Calculated properties

At the HSE level, Ag7 Cu2(100) surface [P1̄] (19.2 Å film) (remark: doubtful: it includes the strain energy of another functional's geometry) shows a surface energy σ of 1.00 J m⁻².